compound	symmetry	theory	result
orthorhombic CePtSn	Pnma, No. 62	r²SCAN	nearest neighbours (Pt–Sn) 2.73 Å; nearest neighbours (Ce–Pt) 3.08 Å
K2AuBi	Cmcm	r2SCAN+rVV10	nearest neighbours (Au–Bi) 2.74 Å; nearest neighbours (K–Au) 3.51 Å
Mg2FeNbO6	R3	r2SCAN+U	nearest neighbours (Nb–O) 1.91 Å; nearest neighbours (Fe–O) 1.93 Å; nearest neighbours (Mg–O) 2.03 Å
monoclinic ordered IrGe0.5Si0.5	P21/m, No. 11	r²SCAN	nearest neighbours (Ir–Si) 2.39 Å; nearest neighbours (Ir–Ge) 2.49 Å
trigonal HfZr2Se6	P-3m1, No. 164	r2SCAN+rVV10	nearest neighbours (Hf–Se) 2.67 Å; nearest neighbours (Zr–Se) 2.69 Å
cubic double perovskite Ba2GdNbO6	-	r²SCAN	nearest neighbours (Nb–O) 1.99 Å; nearest neighbours (Gd–O) 2.27 Å; nearest neighbours (Ba–O) 3.02 Å
trigonal Cs3Na2ScF9	P-3m1, No. 164	r²SCAN	nearest neighbours (Sc–F) 2.03 Å; nearest neighbours (Na–F) 2.30 Å; nearest neighbours (Cs–F) 3.10 Å
tetragonal IrPdAl2	P4/mmm, No. 123	r²SCAN	nearest neighbours (Ir–Al) 2.62 Å; nearest neighbours (Pd–Al) 2.62 Å
tetragonal Y4IrZn3	P4/mmm, No. 123	r²SCAN	nearest neighbours (Y–Ir) 2.98 Å; nearest neighbours (Y–Zn) 3.05 Å
Nb4V2C3S3	C2/c	r²SCAN	nearest neighbours (V–C) 2.10 Å; nearest neighbours (Nb–C) 2.18 Å; nearest neighbours (V–S) 2.56 Å
alpha-Se2Br2	-	r2SCAN+rVV10	nearest neighbours (Se–Se) 2.26 Å; nearest neighbours (Se–Br) 2.41 Å
orthorhombic CaAg2F4	Cmmm, No. 65	r²SCAN	nearest neighbours (Ca–F) 2.24 Å; nearest neighbours (Ag–F) 2.46 Å
cubic Cs2WBr6	Fm-3m, No. 225	r2SCAN+U+rVV10	nearest neighbours (W–Br) 2.56 Å; nearest neighbours (Cs–Br) 3.78 Å
hexagonal PrNi5Sn	P63/mmc, No. 194	r²SCAN	nearest neighbours (Ni–Ni) 2.45 Å; nearest neighbours (Ni–Sn) 2.59 Å; nearest neighbours (Pr–Ni) 2.83 Å
Ti6TaFe5	Immm	r²SCAN	nearest neighbours (Ti–Fe) 2.59 Å; nearest neighbours (Ti–Ta) 2.70 Å
monoclinic CeTbEr2N4	P2/m, No. 10	r²SCAN	nearest neighbours (Er–N) 2.43 Å; nearest neighbours (Ce–N) 2.46 Å; nearest neighbours (Tb–N) 2.47 Å
tetragonal Hf2ZrPd3	P4/mmm, No. 123	r²SCAN	nearest neighbours (Hf–Pd) 2.76 Å; nearest neighbours (Zr–Pd) 3.02 Å
monoclinic BiSbS3	C2/m, No. 12	r2SCAN+rVV10	nearest neighbours (Sb–S) 2.50 Å; nearest neighbours (Bi–S) 2.69 Å
monoclinic GaPuCl5	C2/c, No. 15	r2SCAN+rVV10	nearest neighbours (Ga–Cl) 2.33 Å; nearest neighbours (Pu–Cl) 2.70 Å
monoclinic C10H10N4O3	C2, No. 5	r2SCAN+rVV10	nearest neighbours (H–O) 0.98 Å; nearest neighbours (H–N) 1.03 Å; nearest neighbours (C–H) 1.08 Å; nearest neighbours (C–O) 1.24 Å; nearest neighbours (C–N) 1.29 Å; nearest neighbours (N–N) 1.36 Å
monoclinic Na2Cr2TiTe6	C2/m, No. 12	r2SCAN+rVV10	nearest neighbours (Cr–Te) 2.75 Å; nearest neighbours (Ti–Te) 2.78 Å; nearest neighbours (Na–Te) 3.17 Å
FePd4Cu3	P4/mmm	r²SCAN	nearest neighbours (Fe–Pd) 2.59 Å; nearest neighbours (Pd–Cu) 2.59 Å
Rb2GeO2Se	C2/m	r2SCAN+rVV10	nearest neighbours (Ge–O) 1.71 Å; nearest neighbours (Ge–Se) 2.29 Å; nearest neighbours (Rb–O) 2.83 Å
La11Zn4Al9	Cmmm	r²SCAN	nearest neighbours (Al–Al) 2.86 Å; nearest neighbours (Zn–Al) 2.89 Å; nearest neighbours (La–Zn) 3.06 Å; nearest neighbours (La–La) 3.17 Å; nearest neighbours (La–Al) 3.28 Å
Cu2GeSiAs4	I-4	r²SCAN	nearest neighbours (Cu–As) 2.35 Å; nearest neighbours (Si–As) 2.37 Å; nearest neighbours (Ge–As) 2.46 Å
Cr3S4-type Co3Se4	-	r²SCAN	nearest neighbours (Co–Se) 2.36 Å
tetragonal TaNi5Zn2	I4/mmm, No. 139	r²SCAN	nearest neighbours (Ni–Zn) 2.50 Å; nearest neighbours (Ni–Ni) 2.55 Å; nearest neighbours (Ta–Ni) 2.55 Å
orthorhombic Na2Cu2F7	Imma, No. 74	r²SCAN	nearest neighbours (Cu–F) 1.90 Å; nearest neighbours (Na–F) 2.20 Å
UPuO4	R-3m	r2SCAN+U	nearest neighbours (U–O) 2.34 Å; nearest neighbours (Pu–O) 2.35 Å
LaScS2	R3m	r²SCAN	nearest neighbours (Sc–S) 2.58 Å; nearest neighbours (La–S) 2.90 Å
hexagonal Hf3CoRhCuAl3	P-6, No. 174	r²SCAN	nearest neighbours (Cu–Al) 2.47 Å; nearest neighbours (Hf–Co) 2.67 Å; nearest neighbours (Rh–Al) 2.67 Å
Rb6NpO6	R-3	r2SCAN+U	nearest neighbours (Np–O) 2.10 Å; nearest neighbours (Rb–O) 2.73 Å